First-principles data

We ran r²SCAN on BaMg$_{4}$Si$_{3}$ (P4/mmm) and found that its bulk elastic modulus is 55 GPa.
We ran r2SCAN+rVV10 on Cd(SH)Br (P6$_{3}$mc) and found that its ΔE$_{f}$ is -0.64 eV atom⁻¹.